DFT results

monoclinic SrSn₃Se₄ in Pm by r2SCAN+rVV10 -> one-dimensional rms displacement of Sr atoms at 298 K 0.113 angstrom, one-dimensional rms displacement of Sn atoms at 298 K 0.139 angstrom, one-dimensional rms displacement of Se atoms at 298 K 0.113 angstrom